{"compound": "MgHg2F6", "space_group": "P-31m", "method": "mTASK", "hole mass (harmonic mean over directions) [m_e]": 1.943}
{"compound": "C₆H₆O₄", "space_group": "P2₁", "method": "rVV10", "remark": "doubtful", "hole mass (harmonic mean over directions) [m_e]": 3.717}
{"compound": "α-quartz SiO2", "space_group": "P3221", "system": "+1.5% shear strain between [0001] and [11-20]", "method": "HSE", "remark": "doubtful", "hole mass (harmonic mean over directions) [m_e]": 3.171}
{"compound": "ilmenite zinc metastannate", "system": "uniaxial [0001] strain of -1%", "method": "r²SCAN", "hole mass (harmonic mean over directions) [m_e]": 2.783, "energy relative to the unstrained cell [meV/atom]": 0.738, "uniaxial stress, positive in tension [GPa]": -1.886}
{"compound": "Mo₃WTe₈", "space_group": "Imm2", "system": "under biaxial strain of +1.5% in the (010) plane, other dimensions fixed", "method": "rev-vdW-DF2", "hole mass (harmonic mean over directions) [m_e]": 1.359, "energy relative to the unstrained cell [meV/atom]": 5.212, "mean in-plane stress, positive in tension [GPa]": 2.219}
{"compound": "Ag₂CdGeSSe₃", "space_group": "Amm2", "method": "r²SCAN", "hole mass (harmonic mean over directions) [m_e]": 0.192, "energy relative to the Cm order [meV/atom]": 2.421}
{"compound": "carbon disulfide", "space_group": "P4₂/mnm", "system": "under an applied pressure of 0.5 GPa", "method": "HSE", "remark": "doubtful", "hole mass (harmonic mean over directions) [m_e]": 0.935}
{"compound": "CClN", "space_group": "I4mm", "system": "under an applied pressure of 1.5 GPa", "method": "MS0", "remark": "doubtful", "hole mass (harmonic mean over directions) [m_e]": 1.462}
{"compound": "NiTiO3", "space_group": "R32", "method": "GGA-PBEsol", "remark": "not the ground state; doubtful", "hole mass (harmonic mean over directions) [m_e]": 3.938}
{"compound": "Rb₂SrF₂I₂", "space_group": "I4/mmm", "system": "in the Rb₂CaF₂I₂ lattice", "method": "r²SCAN", "hole mass (harmonic mean over directions) [m_e]": 1.031, "shear modulus (Hill average) [GPa]": 16.78, "Young's modulus (Hill average) [GPa]": 42.42, "elastic constant C11 [GPa]": 75.98, "elastic constant C12 [GPa]": 30.47}
{"compound": "SnSi₇C₈", "space_group": "R3m", "system": "(0001) biaxial strain, ε = -1%", "method": "r²SCAN", "hole mass (harmonic mean over directions) [m_e]": 0.601, "energy relative to the unstrained cell [meV/atom]": 4.021, "mean in-plane stress, positive in tension [GPa]": -5.845}
{"compound": "LaFCl₂", "space_group": "R3m", "method": "HSE06+D3", "hole mass (harmonic mean over directions) [m_e]": 1.228}
{"compound": "AgAuAl₂S₄", "space_group": "P222₁", "method": "TASK", "remark": "doubtful", "hole mass (harmonic mean over directions) [m_e]": 1.335}
{"compound": "Ag₂MgSnS₄", "space_group": "I-42m", "method": "LDA", "hole mass (harmonic mean over directions) [m_e]": 0.272}
{"compound": "C₅F₃BrOS", "space_group": "P2₁/c", "method": "LDA", "hole mass (harmonic mean over directions) [m_e]": 3.409}
{"compound": "Mg3TeSe2", "space_group": "Immm", "system": "+2% biaxial strain in the (010) plane", "method": "WC", "hole mass (harmonic mean over directions) [m_e]": 0.518, "energy relative to the unstrained cell [meV/atom]": 7.144, "mean in-plane stress, positive in tension [GPa]": 2.388}
{"compound": "B₂S₂O₉", "space_group": "C2", "system": "under an applied pressure of 1.5 GPa", "method": "r²SCAN+D3(BJ)", "hole mass (harmonic mean over directions) [m_e]": 2.385}
{"compound": "Y4Hf3Zr3O18", "space_group": "Cm", "system": "at 5 GPa", "method": "MS2", "remark": "doubtful", "hole mass (harmonic mean over directions) [m_e]": 1.297}
{"compound": "MgAl2O4 spinel", "space_group": "Fd-3m", "system": "-1.5% biaxial strain in the (110) plane", "method": "SCAN", "hole mass (harmonic mean over directions) [m_e]": 1.874}
{"compound": "Rb2LiAuH6", "space_group": "I4/mmm", "system": "-0.5% uniaxial strain along [100]", "method": "PBEsol+D3", "remark": "doubtful", "hole mass (harmonic mean over directions) [m_e]": 0.823}
{"compound": "C₆H₅N₃OS", "space_group": "P2₁", "system": "under an applied pressure of 6 GPa", "method": "LDA", "hole mass (harmonic mean over directions) [m_e]": 3.472}
{"compound": "SrCu₂SiS₄", "space_group": "P-42c", "system": "under an applied pressure of 3 GPa", "method": "GGA-PBEsol", "hole mass (harmonic mean over directions) [m_e]": 1.261}
{"compound": "Sr₂CrNbO₆", "space_group": "C2/m", "system": "spin-polarized, FM", "method": "GGA-PBEsol", "remark": "doubtful", "hole mass (harmonic mean over directions) [m_e]": 3.088}
{"compound": "CuGaSi₂O₆", "space_group": "R3", "system": "(0001) biaxial strain, ε = -2%", "method": "rSCAN", "remark": "doubtful", "hole mass (harmonic mean over directions) [m_e]": 5.695}